Simulation summary

Formula  Space group  Case  Functional  Result
half-Heusler NiSiTi  -  cobalt-on-nickel substitution, substitution level 1/8  DFT (PBEsol)  a-axis lattice constant 5.519 Å; average distance from the dopant site to its 8 nearest neighbors 2.371 Å; lattice volume change on a per-atom basis 0.135 %
rhombohedral BiSbSeTe2  R3m, rhombohedral  -  PET-OMAD-S+D3(BJ) (machine-learned potential)  ΔE_f -0.24 eV per atom
InNTi2 MAX phase  -  -  r2SCAN meta-GGA  near-Fermi-level density of states (DOS, window half-width ≈ 0.4 eV) 0.501 states/eV per atom
TiVGe2Si2  F222  -  DFT (PBEsol)  atomic volume 14.0 Å^3/atom